compound  symmetry  system  method  maximum local spin moment [μB]
Cs2TlRuF6  Fm-3m  (110) surface, 6.5 Å film  DFT-PBEsol  0.665
NiPtBi₂O₈  P2/m  -  HSEsol  1.701
M-type gadolinium orthotantalate  -  -  HSEsol  6.936
Cu₂FeAlO₄  P-3m1  (11-20) face, 5.6-Å-thick slab  DFT-HSE06  4.110